Relaxed structures from a DFT study of these cases:
- the reaction Si(Me2amd)* + H(Me2amd)(g) → Si(Me2amd)2* + H* (on O) (Me2amd = N,N'-dimethylacetamidinate) at a top Si atom (originally bonded to 4 O) on amorphous SiO2 with 1.4 free OH per nm²
- a top Si atom (originally bonded to 4 O) carrying 1 Me2amd (the surface has 1 H on its O atoms; Me2amd = N,N'-dimethylacetamidinate) on amorphous SiO2 with 1.4 free OH per nm²
- a top Si atom (originally bonded to 4 O) carrying 2 Me2amd (the surface has 2 H on its O atoms; Me2amd = N,N'-dimethylacetamidinate) on amorphous SiO2 with 1.4 free OH per nm²

They can include metastable forms and reference structures, such as a clean host or a free molecule. Learned potentials proposed many of the starting structures, and made any amorphous part.

A slab (C8H28N4O58Si29), relaxed in r2SCAN+rVV10 with the first 34 atoms held:
127
Lattice="12.0481 0 0 -0.1842 12.0409 0 0 0 30" pbc="T T F"
H 6.495 8.504 6
H 1.397 2.37 6.221
H 5.891 4.253 6.189
H 11.44 11.547 6.235
O 0.269 11.591 6.618
O 0.771 2.226 6.933
O 8.161 3.645 7.092
H 10.633 4.226 7.212
Si 6.606 3.958 7.436
Si 6.571 8.685 7.449
Si 0.771 0.764 7.654
O 7.192 10.182 7.744
H 2.94 4.14 7.884
Si 9.444 3.98 8.027
O 5.941 2.668 8.148
O 7.549 7.546 8.092
O 5.076 8.57 8.086
O 2.237 0.405 8.21
O 6.488 5.182 8.481
O 9.145 0.083 8.704
O 11.695 0.874 8.784
O 9.067 5.368 8.81
O 3.884 10.753 8.875
O 9.703 2.679 8.951
Si 7.654 6.183 8.968
Si 7.948 10.878 9.001
Si 3.326 0.06 9.346
Si 10.2 1.178 9.301
Si 4.285 9.267 9.312
O 8.806 9.659 9.647
O 2.968 8.441 9.835
O 6.863 11.426 10.101
O 5.329 9.28 10.562
O 2.308 11.819 10.685
Si 3.079 4.307 9.366
O 3.216 5.896 9.512
O 4.473 1.129 9.636
Si 5.37 2.446 9.619
O 4.43 3.676 10.038
O 1.837 3.708 10.231
O 6.711 2.299 10.509
O 7.346 6.413 10.543
Si 2.905 7.03 10.599
O 10.34 1.057 10.886
O 1.452 6.782 11.212
Si 9.109 9.455 11.269
O 9.075 3.211 11.595
O 11.739 3.181 11.619
Si 1.29 3.377 11.729
O 4.108 7.116 11.691
O 10.553 10.032 11.696
Si 7.041 11.539 11.7
Si 7.668 2.467 11.763
O 8.982 7.922 11.805
Si 10.432 2.323 11.912
Si 5.02 8.439 11.95
Si 7.643 6.985 12.031
Si 1.964 0.307 12.137
O 7.97 10.295 12.081
O 8.13 0.867 12.2
O 1.951 1.952 12.208
H 10.771 6.798 12.528
O 6.434 7.947 12.524
O 0.282 11.815 12.48
O 11.351 6.032 12.587
Si 0.903 6.209 12.64
O 5.72 11.829 12.577
O 1.522 4.663 12.725
O 4.212 9.433 12.906
O 6.804 3.031 12.958
Si 11.215 10.744 13.015
O 7.81 5.83 13.144
O 2.806 11.743 13.239
O 10.317 1.692 13.366
O 1.413 7.338 13.691
Si 9.067 0.636 13.886
O -0.064 9.604 13.867
Si 3.532 10.463 13.939
O 9.98 11.403 13.887
Si 5.939 12.037 14.235
O 7.53 11.698 14.397
Si 7.041 2.68 14.533
Si 1.087 8.672 14.585
H 0.732 1.472 14.694
O 5.898 1.526 14.803
O 8.463 1.937 14.796
Si 7.735 5.586 14.78
O 2.417 9.624 14.75
O 4.766 11.087 14.843
H 1.998 2.684 14.918
O 7.023 4.141 15.198
O 9.281 5.528 15.247
C 1.199 2.144 15.418
O 6.962 6.748 15.545
H 0.373 4.144 15.701
O 11.943 5.702 15.759
H 7.595 9.479 15.779
N 0.246 3.12 15.91
H 0.37 7.193 15.999
O 0.603 8.18 16.031
H 7.662 7.266 16.098
H 9.2 10.093 16.134
H 1.635 1.556 16.228
H 11.436 0.726 16.317
Si 10.49 5.499 16.307
C 8.38 9.489 16.534
C 11.206 2.836 16.594
N 8.778 8.116 16.787
H 9.85 1.221 16.931
C 10.918 1.421 16.973
N 10.38 3.821 16.974
H 8.501 2.863 17.226
H 7.976 9.985 17.425
C 9.741 7.844 17.593
N 10.195 6.535 17.706
C 9.202 3.493 17.776
H 11.254 1.235 17.997
H 8.694 4.422 18.029
H 11.485 8.961 18.066
H 9.972 9.854 18.306
C 10.451 8.885 18.412
H 9.481 2.993 18.707
H 0.026 6.82 18.696
H 11.402 5.196 18.765
C 11.144 6.253 18.791
H 10.467 8.623 19.469
H 10.695 6.458 19.765

A slab (C8H28N4O58Si29), relaxed in r2SCAN+rVV10 with the first 34 atoms held:
127
Lattice="12.0481 0 0 -0.1842 12.0409 0 0 0 30" pbc="T T F"
H 6.495 8.504 6
H 1.397 2.37 6.221
H 5.891 4.253 6.189
H 11.44 11.547 6.235
O 0.269 11.591 6.618
O 0.771 2.226 6.933
O 8.161 3.645 7.092
H 10.633 4.226 7.212
Si 6.606 3.958 7.436
Si 6.571 8.685 7.449
Si 0.771 0.764 7.654
O 7.192 10.182 7.744
H 2.94 4.14 7.884
Si 9.444 3.98 8.027
O 5.941 2.668 8.148
O 7.549 7.546 8.092
O 5.076 8.57 8.086
O 2.237 0.405 8.21
O 6.488 5.182 8.481
O 9.145 0.083 8.704
O 11.695 0.874 8.784
O 9.067 5.368 8.81
O 3.884 10.753 8.875
O 9.703 2.679 8.951
Si 7.654 6.183 8.968
Si 7.948 10.878 9.001
Si 3.326 0.06 9.346
Si 10.2 1.178 9.301
Si 4.285 9.267 9.312
O 8.806 9.659 9.647
O 2.968 8.441 9.835
O 6.863 11.426 10.101
O 5.329 9.28 10.562
O 2.308 11.819 10.685
Si 3.08 4.307 9.366
O 3.216 5.896 9.513
O 4.472 1.129 9.635
Si 5.37 2.446 9.619
O 4.43 3.677 10.038
O 1.838 3.707 10.23
O 6.711 2.298 10.508
O 7.347 6.413 10.542
Si 2.905 7.03 10.599
O 10.34 1.058 10.886
O 1.452 6.782 11.212
Si 9.11 9.456 11.269
O 9.075 3.213 11.592
O 11.739 3.183 11.616
Si 1.29 3.377 11.728
O 4.108 7.116 11.691
O 10.553 10.031 11.696
Si 7.04 11.54 11.7
Si 7.668 2.469 11.761
O 8.983 7.923 11.804
Si 10.432 2.326 11.911
Si 7.646 6.984 12.03
Si 5.022 8.438 11.95
Si 1.964 0.307 12.137
O 7.97 10.296 12.081
O 8.13 0.869 12.199
O 1.951 1.952 12.209
H 10.769 6.796 12.53
O 6.436 7.944 12.523
O 0.282 11.814 12.48
O 11.35 6.03 12.586
Si 0.902 6.209 12.639
O 5.719 11.831 12.577
O 1.522 4.663 12.724
O 4.218 9.429 12.913
O 6.802 3.033 12.956
Si 11.214 10.746 13.016
O 7.818 5.827 13.14
O 2.806 11.741 13.237
O 10.316 1.698 13.366
O 1.41 7.34 13.689
Si 9.065 0.641 13.883
O -0.068 9.606 13.872
Si 3.533 10.462 13.941
O 9.978 11.408 13.881
Si 6.121 -0.001 14.235
O 7.528 11.704 14.399
Si 7.039 2.685 14.532
Si 1.084 8.672 14.586
H 0.738 1.41 14.735
O 5.895 1.53 14.801
O 8.461 1.942 14.794
Si 7.751 5.58 14.775
O 2.415 9.623 14.75
O 4.764 11.091 14.844
H 1.993 2.642 14.897
O 7.017 4.148 15.194
O 9.298 5.49 15.234
C 1.213 2.106 15.43
O 7.005 6.759 15.542
H 7.917 9.517 15.539
H 0.386 4.104 15.698
O 11.958 5.68 15.757
N 0.26 3.084 15.919
H 0.376 7.189 16.001
O 0.6 8.176 16.03
H 7.725 7.283 16.06
H 1.676 1.546 16.245
H 9.437 10.103 16.19
Si 10.504 5.47 16.299
C 8.556 9.496 16.419
H 11.552 0.691 16.47
C 11.22 2.806 16.606
N 8.889 8.114 16.705
H 9.88 1.162 16.82
C 10.926 1.399 17.005
N 10.389 3.792 16.968
H 8.547 2.773 17.242
H 8.003 9.973 17.238
C 9.786 7.817 17.576
N 10.199 6.497 17.706
C 9.205 3.468 17.763
H 8.65 4.388 17.939
H 11.1 1.272 18.076
H 11.499 8.942 18.139
H 9.964 9.801 18.365
C 10.457 8.837 18.451
H 9.478 3.047 18.733
H 11.349 5.127 18.789
C 11.095 6.185 18.825
H -0.016 6.748 18.783
H 10.446 8.537 19.498
H 10.604 6.373 19.783

A slab (C8H28N4O58Si29), relaxed in r2SCAN+rVV10 with the first 34 atoms held:
127
Lattice="12.0481 0 0 -0.1842 12.0409 0 0 0 30" pbc="T T F"
H 6.495 8.504 6
H 1.397 2.37 6.221
H 5.891 4.253 6.189
H 11.44 11.547 6.235
O 0.269 11.591 6.618
O 0.771 2.226 6.933
O 8.161 3.645 7.092
H 10.633 4.226 7.212
Si 6.606 3.958 7.436
Si 6.571 8.685 7.449
Si 0.771 0.764 7.654
O 7.192 10.182 7.744
H 2.94 4.14 7.884
Si 9.444 3.98 8.027
O 5.941 2.668 8.148
O 7.549 7.546 8.092
O 5.076 8.57 8.086
O 2.237 0.405 8.21
O 6.488 5.182 8.481
O 9.145 0.083 8.704
O 11.695 0.874 8.784
O 9.067 5.368 8.81
O 3.884 10.753 8.875
O 9.703 2.679 8.951
Si 7.654 6.183 8.968
Si 7.948 10.878 9.001
Si 3.326 0.06 9.346
Si 10.2 1.178 9.301
Si 4.285 9.267 9.312
O 8.806 9.659 9.647
O 2.968 8.441 9.835
O 6.863 11.426 10.101
O 5.329 9.28 10.562
O 2.308 11.819 10.685
Si 3.053 4.291 9.373
O 3.126 5.883 9.542
O 4.47 1.135 9.634
Si 5.367 2.454 9.622
O 4.423 3.688 10.029
O 1.824 3.663 10.236
O 6.702 2.318 10.523
O 7.322 6.43 10.531
Si 2.885 7.041 10.617
O 10.353 1.059 10.884
O 1.443 6.867 11.295
Si 9.112 9.447 11.266
O 9.076 3.197 11.605
O 11.741 3.188 11.667
O 4.12 7.105 11.675
O 10.556 10.017 11.689
Si 7.046 11.531 11.701
Si 7.668 2.452 11.777
Si 1.297 3.359 11.751
O 8.977 7.91 11.802
Si 10.434 2.311 11.927
Si 5.021 8.434 11.943
Si 7.639 6.973 12.018
Si 1.972 0.296 12.148
O 7.967 10.276 12.076
O 8.128 0.851 12.192
O 1.953 1.939 12.234
O 6.431 7.939 12.548
O 0.295 11.789 12.478
O 5.729 11.799 12.589
O 1.571 4.67 12.71
Si 0.956 6.21 12.703
H 10.804 6.758 12.662
O 11.399 6.008 12.774
O 4.216 9.4 12.923
O 6.815 3.002 12.987
Si 11.232 10.72 13.011
O 7.774 5.802 13.108
O 2.829 11.722 13.229
O 10.314 1.662 13.37
O 1.437 7.276 13.834
O -0.035 9.549 13.817
Si 9.089 0.605 13.917
Si 3.547 10.453 13.947
O 9.998 11.368 13.887
Si 5.962 12.002 14.247
O 7.552 11.652 14.402
Si 7.052 2.642 14.563
Si 1.101 8.683 14.632
O 5.913 1.482 14.823
O 8.47 1.898 14.82
Si 7.623 5.571 14.752
H 6.362 7.404 14.768
O 2.438 9.619 14.765
O 4.79 11.045 14.851
H 8.99 8.505 15.05
H 11.325 5.838 15.092
O 7.002 4.103 15.225
O 9.107 5.725 15.287
O 6.535 6.637 15.32
H 10.708 2.875 15.844
O 11.442 6.031 16.03
H 9.818 9.704 16.03
O 0.598 8.333 16.107
C 9.102 8.88 16.07
H 0.149 7.433 16.159
H 8.127 9.276 16.38
Si 9.893 5.967 16.791
C 10.774 3.043 16.924
N 9.56 7.806 16.91
H 11.822 3.212 17.177
N 9.989 4.182 17.319
H 10.437 2.135 17.43
H 7.997 2.217 17.725
N 8.32 5.411 17.799
C 8.788 4.18 17.887
H 6.227 5.469 18.048
C 10.276 7.94 18.022
H 11.47 9.662 18.135
H 7.079 6.994 18.219
C 7.141 5.929 18.437
N 10.657 6.726 18.374
C 8.1 3.001 18.479
H 9.786 9.926 18.606
C 10.621 9.229 18.671
H 7.112 3.268 18.846
H 0.451 6.032 19.064
H 8.685 2.585 19.302
C 11.518 6.334 19.446
H 7.163 5.802 19.526
H 10.9 9.097 19.714
H 11.091 5.478 19.976
H 11.669 7.14 20.169

A slab (C8H28N4O58Si29), relaxed in r2SCAN+rVV10 with the first 34 atoms held:
127
Lattice="12.0481 0 0 -0.1842 12.0409 0 0 0 30" pbc="T T F"
H 6.495 8.504 6
H 1.397 2.37 6.221
H 5.891 4.253 6.189
H 11.44 11.547 6.235
O 0.269 11.591 6.618
O 0.771 2.226 6.933
O 8.161 3.645 7.092
H 10.633 4.226 7.212
Si 6.606 3.958 7.436
Si 6.571 8.685 7.449
Si 0.771 0.764 7.654
O 7.192 10.182 7.744
H 2.94 4.14 7.884
Si 9.444 3.98 8.027
O 5.941 2.668 8.148
O 7.549 7.546 8.092
O 5.076 8.57 8.086
O 2.237 0.405 8.21
O 6.488 5.182 8.481
O 9.145 0.083 8.704
O 11.695 0.874 8.784
O 9.067 5.368 8.81
O 3.884 10.753 8.875
O 9.703 2.679 8.951
Si 7.654 6.183 8.968
Si 7.948 10.878 9.001
Si 3.326 0.06 9.346
Si 10.2 1.178 9.301
Si 4.285 9.267 9.312
O 8.806 9.659 9.647
O 2.968 8.441 9.835
O 6.863 11.426 10.101
O 5.329 9.28 10.562
O 2.308 11.819 10.685
Si 3.065 4.298 9.371
O 3.162 5.89 9.53
O 4.471 1.132 9.634
Si 5.368 2.449 9.619
O 4.428 3.683 10.034
O 1.83 3.685 10.233
O 6.717 2.296 10.497
O 7.34 6.418 10.543
Si 2.893 7.037 10.612
O 10.338 1.063 10.887
O 1.454 6.841 11.275
Si 9.113 9.46 11.266
O 9.07 3.206 11.605
O 11.741 3.179 11.643
Si 1.293 3.372 11.742
O 4.124 7.104 11.676
O 10.551 10.046 11.678
Si 7.039 11.532 11.7
Si 7.663 2.459 11.76
O 8.981 7.926 11.806
Si 10.431 2.321 11.925
Si 5.022 8.433 11.942
Si 7.655 6.979 12.025
Si 1.968 0.307 12.142
O 7.961 10.281 12.079
O 8.121 0.858 12.199
O 1.963 1.952 12.221
O 0.28 11.829 12.476
O 11.358 6.011 12.63
O 6.43 7.924 12.553
O 5.718 11.801 12.579
O 1.54 4.672 12.717
Si 0.908 6.216 12.682
H 10.775 6.776 12.665
O 6.771 3.024 12.937
O 4.225 9.406 12.92
Si 11.219 10.75 13.004
O 7.833 5.836 13.15
O 2.816 11.727 13.229
O 10.308 1.687 13.376
O 1.38 7.294 13.797
O -0.049 9.59 13.811
Si 9.059 0.634 13.89
Si 3.528 10.447 13.94
O 9.972 11.395 13.869
Si 5.936 12.009 14.237
O 7.529 11.681 14.41
Si 6.986 2.666 14.515
Si 1.061 8.684 14.634
O 2.42 9.608 14.742
O 5.863 1.497 14.784
O 8.42 1.946 14.762
H 0.941 2.052 14.761
Si 7.619 5.558 14.773
H 6.372 7.402 14.764
H 9.186 8.553 14.829
O 4.771 11.05 14.845
H 2.04 3.385 15.114
O 6.884 4.127 15.175
O 9.062 5.499 15.428
O 6.663 6.721 15.375
C 1.289 2.729 15.547
C 9.323 8.874 15.865
H 10.176 9.555 15.879
H 0.242 4.613 15.99
H 11.574 1.075 16.088
N 0.217 3.555 16.054
O 0.553 8.344 16.093
O 11.687 6.041 16.201
H 0.163 7.374 16.191
H 8.421 9.417 16.161
H 1.763 2.135 16.333
Si 10.179 5.806 16.611
C 11.177 3.102 16.652
N 9.576 7.722 16.683
H 10.003 1.312 16.865
C 11.043 1.625 16.861
H 8.525 2.714 17.042
N 10.25 3.954 17.083
C 9.054 3.396 17.708
H 11.481 1.347 17.824
H 8.375 4.211 17.948
C 9.31 7.577 17.941
N 9.577 6.287 18.261
H 8.445 9.472 18.39
H 9.286 2.866 18.637
C 8.813 8.589 18.907
H 8.019 8.172 19.528
H 10.36 4.901 19.581
C 9.768 5.814 19.61
H 9.627 8.895 19.57
H 8.82 5.587 20.112
H 10.314 6.539 20.22
